First-principles data

compound	symmetry	method	shear modulus [GPa]	E-modulus [GPa]	Poisson's ratio	ρ [g/cm3]	bulk modulus [GPa]	universal anisotropy index A^U
Ti-Fe-Ru-Ga compound TiFeRuGa	I4̄m2, no. 119	r²SCAN	93.7	239	0.28	8.51	177	0.20
AuGeSe₃	C2/m, no. 12	r²SCAN+rVV10	11.3	30.0	0.33	6.66	24.7	3.9
AgMnPO₄	P1̄, no. 2	r²SCAN+U	28.0	75.9	0.35	4.97	71.7	1.6
Sr2Zn3Al	Cm	r²SCAN	22.3	56.3	0.26	4.58	38.6	0.85